Formula & Space group & System & Theory & Remark & Result \\
\hline
Cd$_{6}$PbTe$_{7}$ & R3m & - & vdW-DF-cx & doubtful: it includes the strain energy of another functional's geometry & E$_{f}$ -0.28 eV atom⁻¹ \\
InGaPBi & Cc & - & DFT-HSE06 & - & average volume per atom 28.2 Å³ per atom \\
scandium oxysulfide (Sc$_{2}$O$_{2}$S) & P-3m1 & - & DFT-PBEsol & - & CBM effective mass 0.78 mₑ \\
Hf2ZrTiSe8 & P3m1 & - & HSE06+D3(BJ) & - & average volume per atom 23.0 Å³ per atom \\
PdNiIn$_{3}$ & P3m1 & - & PET-OMat-S (machine-learned potential) & - & elastic constant C$_{44}$ 41.99 GPa; isotropic Poisson ratio (VRH) 0.311; longitudinal wave velocity of the polycrystalline aggregate 4.017 km/s; v$_{t}$ (polycrystal) 2.103 km/s; Debye temperature (elastic) 260.2 K \\
ordered HgSn$_{0.5}$Ge$_{0.5}$AsP & C2 & - & PET-MAD-S 1.6 (machine-learned potential) & - & E$_{f}$ -0.01 eV atom⁻¹ \\
CaIn2SnO6 & R3 & - & r2SCAN+D3(BJ) & - & hole effective mass (harmonic mean over directions) 3.080 mₑ \\
MgVO3 & Cmcm & - & DFT-HSE06 & - & calculated band gap 4.04 eV \\
Bi2Te3-type indium(III) telluride & - & uniaxially strained by -1.2% along [0001] & r2SCAN+D3(BJ) & - & near-Fermi-level density of states (DOS, window half-width ≈ 0.2 eV) 0.223 states/eV per atom; E$_{strain}$ 0.359 meV atom⁻¹; uniaxial normal stress (compression negative) -0.346 GPa \\
TiSn$_{3}$O$_{8}$ & Immm & - & MS-B86bl & - & E$_{f}$ -1.88 eV atom⁻¹ \\
osmium tetroxide (OsO$_{4}$) & I-42m & pressure: 6 GPa & PET-OMat-S+D3(BJ) (machine-learned potential) & - & wavenumber of the lowest-lying optical phonon at the Brillouin zone centre (negative if imaginary) 165.9 cm⁻¹ \\
ordered GeS$_{0.2}$Se$_{0.4}$Te$_{0.4}$ & R3m & - & DFT-r2SCAN & - & unit cell dimension a 4.003 angstrom; c 53.70 angstrom; density 5.402 g/cm3; nearest-neighbor distance averaged over all atoms 2.682 angstrom \\
Sn$_{2}$PbGeSe$_{8}$ & P2/m & under +3% shear between [100] and [010] & SCAN+rVV10 & - & calculated band gap 0.00 eV \\
Cd$_{3}$Mn$_{3}$Se$_{4}$Te$_{2}$ & P3m1 & - & HISS & not the ground state & maximum spin magnetic moment on a single atom 4.636 μB \\
PtRh2 & P-3m1 & on the lattice of PtPd2 & DFT-r2SCAN & - & nearest-neighbor distance averaged over all atoms 2.711 angstrom; average Rh-site bond length (12 nearest neighbors) 2.757 angstrom \\
Mg$_{2}$Co$_{3}$As & R-3m & - & DFT (LDA) & - & net magnetization 0.31 μ_B/atom \\
TiMoC2 & R3m & - & SevenNet-0 (machine-learned potential) & without LO-TO splitting & highest phonon wavenumber at q = 0 (without LO–TO splitting) 673 cm⁻¹ \\
ordered In$_{1.5}$Ga$_{0.5}$Te$_{3}$ & R3 & - & DFT-r2SCAN & - & wavenumber of the lowest-lying optical phonon at the Brillouin zone centre (negative if imaginary) 33.27 cm⁻¹ \\
Co$_{4}$Rh & I4/m & +2% biaxial strain in (001), no Poisson relaxation & DFT-HSE06 & - & calculated band gap 0.00 eV \\
V4Ir6AlIn & I4/mmm & - & DFT-PBEsol & - & E$_{f}$ -0.47 eV atom⁻¹ \\
Ni$_{2}$PdS$_{4}$ & Cmmm & pressure: 3 GPa & optB86b-vdW & - & calculated band gap 0.00 eV \\
YHAt2 & P63/mmc & - & r2SCAN+D3(BJ) & - & average volume per atom 28.5 Å³ per atom \\
InAlB2N4 & Pm & on the lattice of GaAlB2N4 & DD-RSH-CAM & - & calculated E$_{g}$ (direct) 4.606 eV \\
V3Ru & Immm & - & DFT-PBEsol & - & E$_{f}$ -0.30 eV atom⁻¹ \\
Rb$_{2}$Cd$_{2}$F$_{4}$BrCl & I4mm & pressure: 1 GPa & DFT-PBEsol & - & calculated E$_{g}$ (direct) 3.068 eV \\
ordered GaP$_{0.25}$As$_{0.25}$Sb$_{0.5}$ & Pmm2 & - & DFT-HSE06 & - & average volume per atom 25.1 Å³ per atom \\
AgZn$_{2}$GaO$_{4}$ & I-42m & - & DFT-r2SCAN & - & unit cell dimension a 4.840 angstrom; c 8.589 angstrom; density 6.146 g/cm3; nearest-neighbor distance averaged over all atoms 1.942 angstrom \\
BaCdOSe & P6$_{3}$mc & - & DFT-PBEsol & - & calculated band gap 1.57 eV \\
LaYMo$_{2}$N$_{6}$ & Amm2 & -2.25% biaxial strain in (010), no Poisson relaxation & DFT-PBEsol & without LO-TO splitting & highest phonon wavenumber at q = 0 (without LO–TO splitting) 944 cm⁻¹ \\
AuIn$_{2}$SnBi & P3m1 & - & DFT (LDA) & without LO-TO splitting & highest phonon wavenumber at q = 0 (without LO–TO splitting) 141 cm⁻¹ \\
SrH$_{2}$PbO$_{2}$Cl$_{2}$ & Cm & - & DFT-HSE06 & - & largest normal-mode wavenumber at the simulation cell's Brillouin-zone center 3827 cm⁻¹ \\
MoZr$_{2}$Se$_{3}$Te$_{3}$ & Cm & - & PBEsol+SOC & not the ground state & net magnetization 0.16 μ_B/atom \\